First-principles data

SiBrN(CH3)2* → N(CH3)2* + SiBr* on Si-terminated C54-TiSi2(111) by harmonic transition-state theory on optB88-vdW//rev-vdW-DF2 (remark: the same calculation in rev-vdW-DF2 missed its lab check on barriers; a lower minimum than the products' lies just after the saddle) → log10 of the reverse reaction rate per site in s⁻¹ at unit coverages and 300 °C 9.5
Ru(0001) surface covered by a quarter monolayer of oxygen on hcp sites in a (2×2) pattern, reaction Ru(dmbd)(CO)3 → C9H9O3Ru* + H* (by C-H scission, on the surface's metal atoms; Ru(dmbd)(CO)3 = tricarbonyl(2,3-dimethylbutadiene)ruthenium), supercell area of 1.01 nm² by r2SCAN+rVV10 → dTS(C–H) of the bond cleaved in the reaction 1.60 Å, lower limit on the imaginary-mode wavenumber at the TS 1023 cm-1
amorphous InGaZnO4, Ga atom (neighbours O at 1.87, 1.87 and 1.90 Å; H at 1.77 Å; nearest metal Zn at 2.90 Å; 1.74 Å from the defect) at an O vacancy holding one H (charge 0; as H on metal; the missing O was bonded to 3 In and 1 Ga; nearest metals Ga at 1.7 Å, In at 2.0 Å, In at 2.3 Å, In at 2.5 Å and Ga at 3.4 Å) by HSE06 on r2SCAN geometries (remark: not checked against measurements; a learned potential made the glass; this method's Ga and In couplings were 30 to 70% too small in two measured radicals; the isotropic part lacks core polarization; this form is never the stable one in HSE06) → isotropic hyperfine coupling a_iso of gallium-69 667 MHz, ⁶⁹Ga principal hyperfine coupling (smallest in magnitude) 621 MHz, principal ⁶⁹Ga hyperfine coupling constant of intermediate magnitude 625 MHz, gallium-69 principal hyperfine parameter A of largest magnitude 755 MHz
InAs (space group F-43m) doped with Zn to 1.1×10²¹ cm⁻³ (6.25% substitution of In), ordered doping with neutral centers, lattice parameters constrained to undoped r2SCAN+rVV10 values, excluding spin-orbit coupling by LAK on r2SCAN geometries (remark: not checked against measurements) → computed undoped band-gap energy Eg0 0.594 eV
interstitial O in amorphous In-Zn oxide (In:Zn = 5:1), at a site where it rests at charge 0 as a peroxide ion, with O bonded to In at 2.11 Å, In at 2.27 Å, and O bonded to Zn at 2.15 Å, In at 2.23 Å, In at 2.23 Å by HSE (remark: a learned potential made the glass; not checked against measurements, and a related check on crystals missed; a single hole may be bound too weakly; one site in one model) → (0/1-) thermodynamic transition level below the conduction band edge -0.41 eV, (1-/2-) thermodynamic transition level below the conduction band edge 1.00 eV, (0/1-) thermodynamic transition level above the valence band edge 2.33 eV, (1-/2-) thermodynamic transition level above the valence band edge 0.91 eV
dehydrated a-SiO2 (1.4 free OH nm⁻², strained and exposed Si), reaction SiH3Cl → SiH3* + Cl* (opening one of the surface's Si-O bonds), supercell area of 1.45 nm² by optB88-vdW//r2SCAN+rVV10 (remark: r2SCAN+rVV10 missed its lab check on barriers; an unconfirmed saddle; one patch of a glass that a learned potential made; the slab has a lower form) → activation barrier from the adsorbed state 0.36 eV, ETS relative to the separated reactants -0.20 eV
perovskite SrTiO3 with 1 Al and 1 Nb both substituting for Ti per 4 formula units, lowest arrangement found, stress-free, space group P4/m, pseudocubic axes a ≤ b ≤ c, single domain at 0 K and fixed strain by GGA-PBEsol (remark: the same calculation in r2SCAN+rVV10 missed its lab check; omits the quantum motion that keeps real SrTiO3 non-polar) → relative permittivity εr in the c direction from the D–E chord between ±1 MV/cm 107, c-axis induced polarization at E = 1 MV/cm 9.41 μC cm⁻², energy storage density at 1 MV/cm along c 3.54 J/cm³
gaseous IrO3, name: iridium trioxide by ωB97M-V//ωB97X-D3(BJ) → 2S+1 (ground state) 2